Q: What does SevenNet-0 (machine-learned potential) give for SnIn₇Cd in Fmm2?
A: The maximum zone-centre vibrational frequency of the computational cell is 72.85 cm-1 and the formation energy referenced to the I4/mmm phases of CdIn₈ and CdSn₈ is -3.635 meV per atom.

Task: estimate the SevenNet-0 (machine-learned potential) result for NbRbS₃ in Cmc2₁.
Answer: minimum optical phonon frequency ω_min at the Γ point (imaginary modes negative) 22.00 cm-1

Task: estimate the MS1 result for a neutral Mg-on-Y antisite in Mg2YAu in F-43m (32-atom cell).
Answer: density of states within about 0.4 eV of the Fermi energy 0.498 states/eV per atom

Q: What does r²SCAN+rVV10 give for Sn₆Ni₄Y in I4̄2m?
A: The formation enthalpy is -0.28 eV atom⁻¹.

Task: estimate the r2SCAN result for WAs₄ in C2/c.
Answer: density of states within about 0.4 eV of the Fermi energy 0.242 states/eV per atom

Task: estimate the r2SCAN result for the Ni₃Pd₂(101̄1) surface in R3̄m (6.8-Å-thick slab).
Answer: magnetization M 0.63 μB/atom

Q: What does r2SCAN give for a free-standing 2D crystal of InGeS₃?
A: The ionization energy is 6.60 eV.

Q: What does vdW-DF-cx give for Mn2Al5 in R-3m?
A: The density of states within about 0.4 eV of the Fermi energy is 0.444 states/eV per atom.

Task: estimate the HLE17 result for a (110) film of PdNiCu4 (about 9 Å thick, with Au for the outermost Cu).
Answer: density of states within about 0.2 eV of the Fermi energy 0.381 states/eV per atom

Q: What does r²SCAN+D3(BJ) give for MnP-type IrSi in Pnma?
A: The density of states within about 0.2 eV of the Fermi energy is 0.411 states/eV per atom.

Task: estimate the HSE06+D3 result for a free-standing 2D crystal of Al₂MgSe₄ in R3̄m (1-layer slab).
Answer: energy of cleavage 0.19 J/m^2

Q: What does BEEF-vdW give for Cd replacing K in potassium iodate (KIO₃) in R3c (1/6 substitution) (remark: doubtful: it includes the strain energy of another functional's geometry)?
A: The substitution energy is 3.73 eV.

Q: What does vdW-DF3-opt1 give for Ta₃B₂ in P4/mbm?
A: The density of states within about 0.4 eV of the Fermi energy is 0.292 states/eV per atom.

Q: What does WC give for a neutral vacancy on the Ni sublattice (next to 3 Ga, 4 Ni, 3 Sc and 1 Ti) in Ga₂Ni₄TiSc in P6̄m2 (supercell size: 32 atoms, reference: pure elements) (remark: doubtful: it includes the strain energy of another functional's geometry)?
A: The energy of formation is 1.38 eV.

Task: estimate the r2SCAN result for S substituting for Te (site 2 of 2) in ScTe in P63/mmc (6.25% S) (remark: doubtful: the average over energy may be far from the value at the Fermi level itself, and can even change the other way).
Answer: density of states within about 0.4 eV of the Fermi energy 0.665 states/eV per atom

Q: What does HSE06 give for TaTiGe in I4/mmm?
A: The density of states within about 0.2 eV of the Fermi energy is 0.389 states/eV per atom.